Simulation summary

tetragonal LaAl11 in I41/amd / r²SCAN / imaginary part of the interband dielectric function at 0.5 eV 247 / imaginary part of the interband dielectric function at 0.75 eV 154 / imaginary part of the interband dielectric function at 1 eV 103 / imaginary part of the interband dielectric function at 1.25 eV 73 / imaginary part of the interband dielectric function at 1.5 eV 53 / imaginary part of the interband dielectric function at 2 eV 24
tetragonal IrCuZn2 in P4/mmm / r²SCAN / real dielectric function ε1(633 nm) -0.23 / imaginary permittivity ε″ at 633 nm 13